Calculated properties

Q: What does rev-vdW-DF2 give for orthorhombic CO (space group Pnma) (at 0.5 GPa) (remark: doubtful)?
A: The hole mass (harmonic mean over directions) is 4.429 m_e.

Q: What does HSE06+D3 give for monoclinic Hf4SnSSe9 (space group Cm)?
A: The volume is 25.6 Å³/atom.

Task: estimate the rev-vdW-DF2 result for tetragonal YGaO3 (yttrium gallium oxide) (space group P4mm).
Answer: shear modulus (Hill average) 28.35 GPa, Young's modulus (Hill average) 78.69 GPa, elastic constant C11 234.9 GPa, elastic constant C12 120.4 GPa and elastic constant C13 64.85 GPa

Q: What does DFT (r2SCAN) give for orthorhombic Ti4N3O (space group Cmmm)?
A: The density is 5.402 g/cm³, the mean distance to the nearest neighbour is 2.079 Å, the lattice constant a is 6.000 Å, the lattice constant b is 8.506 Å, the lattice constant c is 3.005 Å and the mean distance from the N site to its 6 nearest neighbours is 2.098 Å.

Task: estimate the DFT (r2SCAN) result for monoclinic HgZn2Te3 (mercury zinc telluride) (space group Cc).
Answer: volume 30.7 Å³/atom

Q: What does rVV10 give for monoclinic C6H16ClIN2Zn (space group C2/c) (remark: without LO-TO splitting)?
A: The top optical phonon is 3065 cm-1.

Q: What does PET-OMAD-S (machine-learned potential) give for orthorhombic ordered In0.75Ga0.25Te (space group Pmmm) (remark: without LO-TO splitting)?
A: The top optical phonon is 124 cm-1.

Task: estimate the SCAN0 result for HHgOF (space group Pmn21).
Answer: computed smallest direct gap 2.668 eV